| formula | space group | case | method | remark | defect formation energy [eV] |
|---|---|---|---|---|---|
| rhombohedral Ga2 Mg1 Te4 | R3̄m | neutral Te on the Mg site, pure-element reservoirs, 28-atom supercell | HSE06+D3(BJ) | doubtful: it includes the strain energy of another functional's geometry | 3.84 |